Simulation summary

At the r²SCAN+rVV10 level, initially bare GaAs(110), after adsorbing 11.8 Cl per nm² (1.35 nm² cell) (remark: a rebuilt layer, which a real surface needn't reach) shows a mean Bader charge before the modification (surface As bonded to 1 Cl of the added atoms) of -0.63 e and a mean Bader charge after the modification (surface As bonded to 1 Cl of the added atoms) of 0.62 e.
At the r²SCAN+rVV10 level, the clean Ru(10-10) surface after uptake of 2.2 Br atoms/nm² (0.92 nm² cell) (remark: its electronic state is in doubt; r2SCAN+rVV10's magnetism here may be an artefact) shows a mean Bader charge before the modification (surface Ru bonded to 1 Br of the added atoms) of -0.04 e, a mean Bader charge after the modification (surface Ru bonded to 1 Br of the added atoms) of 0.08 e, a mean length of the intact back bonds to Ru before the modification (surface Ru bonded to 1 Br of the added atoms) of 2.627 Å and a mean length of the intact back bonds to Ru after the modification (surface Ru bonded to 1 Br of the added atoms) of 2.643 Å.
At the r²SCAN+rVV10 level, the initially bare rutile GeO₂(110) surface at HCl coverage of 5.6 nm⁻² (1.07 nm² cell) (remark: sensitive to the slab's thickness) shows a mean Bader charge before the modification (surface O bonded to 1 H of the added atoms) of -1.23 e, a mean Bader charge after the modification (surface O bonded to 1 H of the added atoms) of -1.25 e, a mean length of the intact back bonds to Ge before the modification (surface O bonded to 1 H of the added atoms) of 1.787 Å and a mean length of the intact back bonds to Ge after the modification (surface O bonded to 1 H of the added atoms) of 1.916 Å.
According to r²SCAN+rVV10, the clean Au(111) surface after uptake of 4.6 O atoms/nm² (0.87 nm² cell) (remark: a rebuilt layer, which a real surface needn't reach) has a mean Bader charge before the modification (surface Au bonded to 1 O of the added atoms) of -0.03 e, a mean Bader charge after the modification (surface Au bonded to 1 O of the added atoms) of 0.20 e, a mean length of the intact back bonds to Au before the modification (surface Au bonded to 1 O of the added atoms) of 2.905 Å and a mean length of the intact back bonds to Au after the modification (surface Au bonded to 1 O of the added atoms) of 2.893 Å.
At the r²SCAN+rVV10 level, initially bare tetragonal SrTiO3(001), TiO2-ended, after replacing 2.5 O per nm² by S (1.21 nm² cell) (remark: a rebuilt layer, which a real surface needn't reach) shows a mean Bader charge before the modification (surface Ti bonded to 1 S of the added atoms) of 2.30 e, a mean Bader charge after the modification (surface Ti bonded to 1 S of the added atoms) of 2.19 e, a mean length of the intact back bonds to O before the modification (surface Ti bonded to 1 S of the added atoms) of 1.931 Å and a mean length of the intact back bonds to O after the modification (surface Ti bonded to 1 S of the added atoms) of 1.890 Å.
At the r²SCAN+rVV10 level, GaN(10-10):OH,H (one OH per top Ga, one H per top N) with 1.0 OH nm⁻² → Cl (0.99 nm² cell) shows a mean Bader charge before the modification (surface Ga bonded to 1 Cl of the added atoms) of 1.75 e, a mean Bader charge after the modification (surface Ga bonded to 1 Cl of the added atoms) of 1.68 e, a mean length of the intact back bonds to N before the modification (surface Ga bonded to 1 Cl of the added atoms) of 1.946 Å and a mean length of the intact back bonds to N after the modification (surface Ga bonded to 1 Cl of the added atoms) of 1.936 Å.
According to r²SCAN+rVV10, HCl-covered hexagonal La₂O₃(0001) (1.7 HCl per nm², starting from the bare surface) (1.20 nm² cell) has a mean Bader charge before the modification (surface O bonded to 1 H of the added atoms) of -1.38 e, a mean Bader charge after the modification (surface O bonded to 1 H of the added atoms) of -1.33 e, a mean length of the intact back bonds to La before the modification (surface O bonded to 1 H of the added atoms) of 2.347 Å and a mean length of the intact back bonds to La after the modification (surface O bonded to 1 H of the added atoms) of 2.585 Å.
At the r²SCAN+rVV10 level, initially bare 4H-SiC(11-20), after adsorbing 11.2 HF per nm² (1.07 nm² cell) (remark: a rebuilt layer, which a real surface needn't reach) shows a mean Bader charge before the modification (lifted surface C bonded to 2 H of the added atoms) of -2.74 e, a mean Bader charge after the modification (lifted surface C bonded to 2 H of the added atoms) of -1.53 e, a mean length of the intact back bonds to Si before the modification (lifted surface C bonded to 2 H of the added atoms) of 1.761 Å and a mean length of the intact back bonds to Si after the modification (lifted surface C bonded to 2 H of the added atoms) of 1.842 Å.